Simulation summary

A H interstitial defect next to a C vacancy defect in 4H-carborundum (space group P6_3mc) (h configuration on the C sublattice, M(q = +2) = 1 μ_B, M(q = +1) = 0 μ_B, with the q = +1 state metastable) was studied in DFT-r2SCAN (remark: one charge is never the lowest (negative U); this method missed its lab check), where its transition level above valence band (+2/+1) equals 0.49 eV and its transition level below conduction band (+2/+1) equals 2.11 eV.